{"compound": "W Σ5(210) grain boundary co-doped with B and Ni", "method": "VASP (PBEsol)", "grain-boundary energy γGB [J/m^2]": -2.24, "interface separation work (W_sep) [J/m^2]": 6.35, "GB expansion δz [Å]": 0.914}
{"compound": "Σ5(210) grain boundary of aluminum doped with two cobalt atoms", "method": "Our DFT code (PBE)", "grain-boundary energy γGB [J/m^2]": -0.358, "interface separation work (W_sep) [J/m^2]": 2.04, "grain boundary segregation energy [eV per solute]": -0.999}
{"compound": "Σ11(113) boundary in Al decorated with both Co and Pt", "method": "Our DFT code (PBE)", "grain-boundary energy γGB [J/m^2]": -0.025, "interface separation work (W_sep) [J/m^2]": 1.70, "GB expansion δz [Å]": 0.665}
{"compound": "Zr Σ7(21-30) GB + Cu + Ni", "method": "Our DFT code (PBE)", "grain-boundary energy γGB [J/m^2]": -0.500, "grain boundary segregation energy [eV per solute]": -1.43, "GB expansion δz [Å]": 0.508}
{"compound": "Co Σ5(310) grain boundary co-doped with B and Zr", "method": "DFT-PBE", "grain-boundary energy γGB [J/m^2]": -1.31, "grain boundary segregation energy [eV per solute]": -1.57, "E_seg (weakest-bound solute) [eV]": -1.48, "GB expansion δz [Å]": 1.23}
{"compound": "Ag Σ5(310) GB with Ca", "method": "DFT-PBE", "grain-boundary energy γGB [J/m^2]": -0.124, "interface separation work (W_sep) [J/m^2]": 1.65, "grain boundary segregation energy [eV per solute]": -1.10, "E_seg (weakest-bound solute) [eV]": -1.10}
{"compound": "Fe Σ5(210) with B and Y", "method": "spin-polarised PBE", "grain-boundary energy γGB [J/m^2]": -2.44, "grain boundary segregation energy [eV per solute]": -2.30, "E_seg (weakest-bound solute) [eV]": -1.92, "GB expansion δz [Å]": 1.43}
{"compound": "Al Σ5(210) with two Ni", "method": "VASP (PBEsol)", "grain-boundary energy γGB [J/m^2]": -0.248, "grain boundary segregation energy [eV per solute]": -0.959, "GB expansion δz [Å]": 0.677}
{"compound": "Ti Σ7(21-30) grain boundary with S", "method": "Our DFT code (PBE)", "grain-boundary energy γGB [J/m^2]": 0.362, "grain boundary segregation energy [eV per solute]": -0.609, "E_seg (weakest-bound solute) [eV]": -0.609, "GB expansion δz [Å]": 0.385}
{"compound": "Rh Σ5(310) grain boundary co-doped with B and Zr", "method": "VASP (PBEsol)", "grain-boundary energy γGB [J/m^2]": -0.217, "interface separation work (W_sep) [J/m^2]": 5.00, "GB expansion δz [Å]": 1.24}
{"compound": "Ni Σ5(100) twist with Cl and S", "method": "Our DFT code (PBE)", "grain-boundary energy γGB [J/m^2]": -0.484, "grain boundary segregation energy [eV per solute]": -1.54, "grain boundary embrittling potency [eV per solute]": 2.44}
{"compound": "Σ7(21-30) titanium bicrystal with two Ca impurity atoms at the interface", "method": "Our DFT code (PBE)", "grain-boundary energy γGB [J/m^2]": -0.498, "grain boundary segregation energy [eV per solute]": -1.27}
{"compound": "Σ5(310) grain boundary of molybdenum doped with two boron atoms", "method": "VASP (PBEsol)", "grain-boundary energy γGB [J/m^2]": -2.37, "grain boundary embrittling potency [eV per solute]": -1.03, "GB expansion δz [Å]": 0.485}
{"compound": "Re (10-12) twin GB + 2 Si", "method": "Our DFT code (PBE)", "grain-boundary energy γGB [J/m^2]": -0.344, "interface separation work (W_sep) [J/m^2]": 5.45, "grain boundary embrittling potency [eV per solute]": 0.757}
{"compound": "(B, H)-codoped Σ3(112) GB of Nb", "method": "VASP (PBEsol)", "grain-boundary energy γGB [J/m^2]": -0.156, "grain boundary segregation energy [eV per solute]": -0.337, "GB expansion δz [Å]": 0.414}
{"compound": "boron-decorated Σ3(112) boundary of niobium", "method": "Our DFT code (PBE)", "grain-boundary energy γGB [J/m^2]": -0.028, "grain boundary segregation energy [eV per solute]": -0.427, "E_seg (weakest-bound solute) [eV]": -0.427, "GB expansion δz [Å]": 0.336}